HSE06 ΔSCF on r2SCAN geometries run on amorphous InGaZnO4, In atom (with a share of the trapped electrons; neighbours O at 2.19, 2.20, 2.23, 2.24 and 2.28 Å; nearest metal Ga at 2.95 Å; 1.85 Å from the defect) at an O vacancy (charge 0; the missing O was bonded to 3 In and 1 Ga; nearest metals Ga at 1.4 Å, In at 1.9 Å, In at 2.2 Å, In at 2.6 Å and Ga at 3.4 Å) (remark: not checked against measurements; a learned potential made the glass) finished: In 3d core-level binding energy shift relative to the In average in the defect-free film = -0.22 eV